PNO$_2$F$_6$ (C2/m), at a pressure of 1 GPa | HSE06+BSE | binding energy of the first direct exciton 3.174 eV | lowest optically allowed excitonic transition energy 3.724 eV | refractive index at 589 nm including excitonic effects 1.481
CaAg$_5$ (P6/mmm) | r2SCAN | mean density of states in a window of roughly ±0.2 eV centred on E$_F$ 0.373 states/eV per atom | direction-averaged Drude plasma frequency 6.932 eV | unscreened plasma energy in the basal plane 5.932 eV | unscreened plasma frequency along c 8.589 eV | (ρλ)_avg over directions 11.13 10⁻¹⁶ Ω m² | bulk resistivity × MFP, basal plane 14.09 10⁻¹⁶ Ω m²
CsRbNa$_2$Se$_2$ (P4mm) | r2SCAN | electron band mass 0.27 m_e
BaRh$_2$GeAs (Fmm2) | HSE06 | mean density of states in a window of roughly ±0.4 eV centred on E$_F$ 0.353 states/eV per atom
Cd$_2$Hg$_2$ZnSe$_5$ (R3m) | r2SCAN (remark: without LO-TO splitting) | highest-frequency Γ mode without LO–TO splitting 219 1/cm
ZrTe (zirconium monotelluride) (P6$_3$mc) | PBEsol | relative energy vs. the P$\bar{6}$m2 polymorph 608.9 meV atom⁻¹
KScTe$_2$ (R3m) | r2SCAN | total (electronic + ionic) dielectric constant 14.2
CsVN$_2$ (Fd$\bar{3}$m) | r2SCAN | calculated band gap E$_g$ 0.77 eV
NbRu$_3$ (I4/mmm) | PBEsol | basal-plane ρ$_e$-ph at 300 K 16.60 μΩ-cm | phonon-limited resistivity along the c axis at 300 K 14.42 μΩ-cm | electron-phonon coupling parameter 0.719 | electron mean free path at 300 K 4.084 nm
HgMg$_3$Te$_2$Se$_2$ (Cmm2) | MS0 | formation energy -0.93 eV atom⁻¹
MgZn5S2Se4 (Cm) | PBEsol | bulk modulus K 65 GPa
GaAl2As3 (C222) | MS2 (remark: doubtful) | electron band mass 0.35 m_e
SrSnS$_2$ (P4/mmm) | PET-OMAD-S (machine-learned potential) | formation energy -1.34 eV atom⁻¹
Cs$_2$KCl$_3$ (P$\bar{3}$m1) | LDA (remark: doubtful: it includes the strain energy of another functional's geometry) | formation energy -2.11 eV atom⁻¹
TaNbMn2 (P4/mmm), on the lattice of HfNbMn2 | PET-OMat-S (machine-learned potential) | softest optical mode frequency at q = 0 (negative if unstable) 99.81 1/cm
MgSc$_2$Pd$_3$ (P4/mmm) | PET-OMat-S (machine-learned potential) | bulk modulus K 98 GPa
MgCd$_2$HgTe$_4$ (P3m1) | PBEsol | bulk modulus K 40 GPa
La$_2$Si$_2$O$_7$ (lanthanum pyrosilicate) (C2/m) | r2SCAN | softest optical mode frequency at q = 0 (negative if unstable) 45.31 1/cm | relative permittivity ε$_r$ (electronic contribution, averaged over directions) 3.175 | static refractive index n(0) averaged over directions 1.782 [experiment: La2Si2O7 (phase not stated): refractive index 1.752 (at 589 nm, least principal value)]
Ca$_3$Ga$_3$Ge$_2$SbO$_{14}$ (P321) | SG4 | hole effective mass (harmonic mean over directions) 4.676 m_e
Mg$_5$CdTeS$_2$Se$_3$ (Pmm2) | r2SCAN | volume 21.0 A^3/atom
CaAgCuSi$_2$ (I$\bar{4}$m2) | PET-MAD-S 1.6 (machine-learned potential) | volume 17.6 A^3/atom
Ga$_2$B$_6$N$_5$P$_3$ (P3m1), using the Al$_2$B$_6$N$_5$P$_3$ cell parameters | HSE06 | calculated band gap E$_g$ 1.07 eV
Nb$_2$Mn$_3$Ge (R$\bar{3}$m) | r2SCAN | mean density of states in a window of roughly ±0.2 eV centred on E$_F$ 0.760 states/eV per atom | spin polarisation of the electronic states near the Fermi level -5.60 % | largest local magnetic moment (spin contribution) 2.235 μ_B
Sc$_5$GaN$_6$ (Cm) | HSE06 | calculated band gap E$_g$ 3.83 eV